When a neutral F vacancy (next to 1 Cr) in Ag2CrGaF8 (Cmmm) (24-atom cell) is calculated with HSE06 (remark: doubtful), the computed maximum gap around the Fermi energy is 1.660 eV.